Simulation summary

Task: estimate the LAK on r2SCAN geometries result for an In atom (bonded to 6 O; 3.94 Å from the defect) at an O vacancy holding one H (charge +1; as H on metal; the missing O was bonded to 2 In and 2 Zn; nearest metals Zn at 1.9 Å, In at 2.0 Å, In at 2.4 Å, Zn at 2.5 Å and Zn at 3.8 Å) in amorphous InGaZnO4 (remark: such values missed their lab check, which had only other elements; a learned potential made the glass).
Answer: ¹¹⁵In quadrupolar coupling constant C_Q -105 MHz

Task: estimate the HSE06 on r2SCAN geometries result for an In atom (bonded to 6 O at 2.06 to 2.57 Å) in amorphous In-Ga-Zn oxide (In:Ga:Zn = 3:1:1) (defect-free, quenched sample 4) (remark: such values missed their lab check, which had only other elements; a learned potential made the glass).
Answer: ¹¹⁵In quadrupolar coupling constant C_Q 297 MHz

Q: What does LAK on r2SCAN geometries give for an In atom (with a share of the trapped electrons; neighbours O at 2.15, 2.20, 2.24, 2.25 and 2.27 Å; nearest metal In at 3.13 Å; 1.78 Å from the defect) at an O vacancy (charge 0; the missing O was bonded to 3 In; nearest metals In at 1.8 Å, In at 1.8 Å, In at 2.1 Å, Ga at 3.6 Å and Zn at 3.7 Å) in amorphous In-Ga-Zn-O (In:Ga:Zn = 3:1:2) (remark: such values missed their lab check, which had only other elements; a learned potential made the glass)?
A: The ¹¹⁵In quadrupolar coupling constant C_Q is -100 MHz and the asymmetry parameter η of the electric field gradient tensor is 0.87.

Q: What does DFT (r2SCAN) give for an In atom (with a share of the trapped electrons; neighbours O at 2.12, 2.13, 2.17, 2.23 and 2.28 Å; nearest metal Zn at 2.82 Å; 2.1 Å from the defect) at an O vacancy (charge 0; the missing O was bonded to 3 In and 1 Zn; nearest metals Zn at 1.9 Å, In at 2.1 Å, In at 2.2 Å, In at 2.7 Å and Zn at 3.3 Å) in a-InZnO (In:Zn = 1:1) (remark: such values missed their lab check, which had only other elements; a learned potential made the glass; the structure isn't a minimum in HSE06; it may ionize in a larger cell)?
A: The ¹¹⁵In quadrupolar coupling constant C_Q is 109 MHz and the asymmetry parameter η of the electric field gradient tensor is 0.45.

Q: What does HSE06 on r2SCAN geometries give for an In atom (bonded to 6 O; 3.71 Å from the defect) at an O vacancy (charge +2; the missing O was bonded to 4 In; nearest metals In at 2.3 Å, In at 2.4 Å, In at 2.4 Å, In at 2.8 Å and In at 3.4 Å) in amorphous In-Ga-Zn-O (In:Ga:Zn = 10:1:1) (remark: such values missed their lab check, which had only other elements; a learned potential made the glass)?
A: The ¹¹⁵In quadrupolar coupling constant C_Q is -259 MHz.

Q: What does HSE06 on r2SCAN geometries give for an In atom (bonded to 6 O; 3.69 Å from the defect) at an O vacancy holding one H (charge -1; as H on metal; the missing O was bonded to 2 In and 2 Zn; nearest metals Zn at 1.9 Å, Zn at 2.0 Å, In at 2.2 Å, In at 2.4 Å and Zn at 3.3 Å) in a-InZnO (In:Zn = 1:2) (remark: such values missed their lab check, which had only other elements; a learned potential made the glass; it may ionize in a larger cell; metals trap two of the electrons, and in HSE06 such forms are almost never as stable as charge +1)?
A: The ¹¹⁵In quadrupolar coupling constant C_Q is 265 MHz.

Task: estimate the LAK on r2SCAN geometries result for an In atom (bonded to 6 O; 3.89 Å from the defect) at interstitial H (charge -1; as a hydroxyl; nearest metals In at 2.9 Å, In at 2.9 Å, In at 2.9 Å, In at 3.0 Å and In at 3.0 Å) in amorphous In2O3 (remark: such values missed their lab check, which had only other elements; a learned potential made the glass; it may ionize in a larger cell; metals trap two of the electrons, and in HSE06 such forms are almost never as stable as charge +1; includes a lasting rearrangement of the glass; the sign means little, as η is near 1).
Answer: ¹¹⁵In quadrupolar coupling constant C_Q -272 MHz

Q: What does DFT (r2SCAN) give for an In atom (bonded to 6 O; 3.11 Å from the defect) at interstitial H (charge -1; as H on metal; nearest metals In at 1.8 Å, Ga at 2.2 Å, Ga at 2.7 Å, Zn at 3.1 Å and In at 3.1 Å) in amorphous In-Ga-Zn-O (In:Ga:Zn = 1:2:1) (remark: such values missed their lab check, which had only other elements; a learned potential made the glass; usually not the lowest form at this charge)?
A: The ¹¹⁵In quadrupolar coupling constant C_Q is -171 MHz and the asymmetry parameter η of the electric field gradient tensor is 0.68.

Task: estimate the r2SCAN with semicore states result for an In atom (bonded to 5 O at 2.04 to 2.47 Å) in amorphous In-Ga-Zn-O (In:Ga:Zn = 4:1:1) (non-defective cell, melt-quench realization 2) (remark: such values missed their lab check, which had only other elements; a learned potential made the glass).
Answer: ¹¹⁵In quadrupolar coupling constant C_Q 272 MHz

Q: What does r2SCAN with semicore states give for an In atom (bonded to 5 O at 2.03 to 2.31 Å) in a-InGaO (In:Ga = 3:1) (non-defective cell, melt-quench realization 2) (remark: such values missed their lab check, which had only other elements; a learned potential made the glass)?
A: The ¹¹⁵In quadrupolar coupling constant C_Q is 232 MHz.

Task: estimate the HSE06 on r2SCAN geometries result for an In atom (bonded to 5 O; 2.87 Å from the defect) at interstitial H (charge +1; as a hydroxyl; nearest metals Ga at 2.4 Å, In at 2.6 Å, In at 2.6 Å, In at 2.9 Å and In at 3.2 Å) in a-InGaO (In:Ga = 1:1) (remark: such values missed their lab check, which had only other elements; a learned potential made the glass).
Answer: ¹¹⁵In quadrupolar coupling constant C_Q -193 MHz

Q: What does HSE06 on r2SCAN geometries give for an In atom (bonded to 5 O; 3.97 Å from the defect) at an O vacancy holding one H (charge -1; as H on metal; the missing O was bonded to 1 In, 1 Ga and 2 Zn; nearest metals In at 1.8 Å, Zn at 2.0 Å, Zn at 2.3 Å, Ga at 2.7 Å and Ga at 3.5 Å) in amorphous In-Ga-Zn-O (In:Ga:Zn = 2:1:1) (remark: such values missed their lab check, which had only other elements; a learned potential made the glass; it may ionize in a larger cell; metals trap two of the electrons, and in HSE06 such forms are almost never as stable as charge +1)?
A: The ¹¹⁵In quadrupolar coupling constant C_Q is -301 MHz.

Q: What does LAK on r2SCAN geometries give for an In atom (bonded to 5 O; to 6 O without the defect; 2.41 Å from the defect) at an O vacancy (charge +2; the missing O was bonded to 3 In; nearest metals In at 2.1 Å, In at 2.4 Å, In at 2.5 Å, Ga at 3.1 Å and Zn at 3.5 Å) in amorphous In-Ga-Zn oxide (In:Ga:Zn = 5:1:3) (remark: such values missed their lab check, which had only other elements; a learned potential made the glass)?
A: The ¹¹⁵In quadrupolar coupling constant C_Q is 220 MHz.

Task: estimate the LAK on r2SCAN geometries result for an In atom (bonded to 6 O at 2.08 to 2.31 Å) in amorphous In-Zn oxide (In:Zn = 5:1) (defect-free, quenched sample 1) (remark: such values missed their lab check, which had only other elements; a learned potential made the glass).
Answer: ¹¹⁵In quadrupolar coupling constant C_Q 206 MHz

Task: estimate the LAK on r2SCAN geometries result for an In atom (bonded to 6 O; to 5 O without the defect; 2.92 Å from the defect) at interstitial H (charge -1; as a hydroxyl; nearest metals Ga at 2.4 Å, Ga at 2.5 Å, In at 2.6 Å, Ga at 2.7 Å and In at 2.9 Å) in amorphous In-Ga-Zn-O (In:Ga:Zn = 1:4:1) (remark: such values missed their lab check, which had only other elements; a learned potential made the glass; metals trap two of the electrons, and in HSE06 such forms are almost never as stable as charge +1; includes a lasting rearrangement of the glass).
Answer: ¹¹⁵In quadrupolar coupling constant C_Q 188 MHz

Q: What does HSE06 on r2SCAN geometries give for an In atom (bonded to 5 O and 1 H; to 6 O without the defect; 2.31 Å from the defect) at an O vacancy holding one H (charge -1; as H on metal; the missing O was bonded to 2 In, 1 Ga and 1 Zn; nearest metals Zn at 1.9 Å, In at 2.0 Å, In at 2.5 Å, Ga at 2.6 Å and Zn at 3.2 Å) in amorphous In-Ga-Zn-O (In:Ga:Zn = 2:1:2) (remark: such values missed their lab check, which had only other elements; a learned potential made the glass; metals trap two of the electrons, and in HSE06 such forms are almost never as stable as charge +1)?
A: The ¹¹⁵In quadrupolar coupling constant C_Q is 212 MHz.